Relaxed structures from a DFT study of the gas-phase addition Mo((CH3)3CN)2Cl2 + CH3OH → Mo((CH3)3CNH)((CH3)3CN)(CH3O)Cl2

They can include metastable forms and fragments. Learned potentials proposed many of the starting structures.

A free molecule (9 C, 2 Cl, 22 H, 1 Mo, 2 N and 1 O atoms, singlet), relaxed in ωB97X-D3(BJ):
37
pbc="F F F"
Mo 0.141 0.026 -0.385
C 2.548 1.622 2.359
H 2.295 1.16 3.327
H 3.172 0.917 1.789
H 3.131 2.535 2.56
C 1.277 1.962 1.572
C 0.357 2.898 2.363
H -0.567 3.091 1.799
H 0.088 2.45 3.333
H 0.863 3.856 2.561
C 1.642 2.586 0.219
H 2.279 1.907 -0.371
H 2.21 3.515 0.375
H 0.737 2.845 -0.353
N 0.559 0.704 1.318
H 0.249 0.231 2.158
C -2.817 -2.498 0.21
H -3.348 -1.578 -0.075
H -3.423 -3.366 -0.09
H -2.702 -2.511 1.305
C -1.449 -2.56 -0.478
C -0.634 -3.776 -0.023
H -0.528 -3.786 1.072
H 0.371 -3.753 -0.471
H -1.143 -4.701 -0.336
C -1.589 -2.52 -2.003
H -2.131 -1.615 -2.314
H -2.142 -3.405 -2.353
H -0.597 -2.51 -2.48
N -0.711 -1.379 -0.052
C 0.259 1.46 -3.117
H 1.241 1.964 -3.117
H -0.529 2.184 -2.85
H 0.064 1.066 -4.128
O 0.258 0.394 -2.205
Cl -1.744 1.521 -0.493
Cl 2.312 -0.932 -0.624

The reactants' complex (9 C, 2 Cl, 22 H, 1 Mo, 2 N and 1 O atoms, singlet), relaxed in ωB97X-D3(BJ):
37
pbc="F F F"
Mo -0.577 -1.112 -0.619
C 0.351 2.373 -1.063
H 0.555 3.427 -0.812
H 0.216 2.29 -2.152
H 1.223 1.767 -0.779
C -0.902 1.884 -0.328
C -2.131 2.702 -0.749
H -2.282 2.637 -1.837
H -3.035 2.321 -0.248
H -2 3.761 -0.476
C -0.714 1.94 1.192
H 0.153 1.336 1.493
H -0.553 2.979 1.521
H -1.603 1.539 1.703
N -1.145 0.503 -0.721
C 1.64 -1.311 2.553
H 2.532 -1.449 3.183
H 0.968 -2.17 2.691
H 1.11 -0.405 2.884
C 2.056 -1.189 1.08
C 2.923 0.054 0.846
H 2.408 0.964 1.189
H 3.155 0.164 -0.224
H 3.869 -0.036 1.402
C 2.79 -2.454 0.611
H 3.735 -2.576 1.163
H 3.013 -2.389 -0.465
H 2.164 -3.342 0.781
N 0.842 -1.08 0.309
Cl 0.504 -1.564 -2.681
Cl -1.923 -2.172 0.98
C -3.564 -1.467 -1.918
H -3.906 -1.613 -0.887
H -3.571 -0.393 -2.159
H -4.214 -2.026 -2.608
O -2.228 -1.987 -1.98
H -1.86 -1.907 -2.873
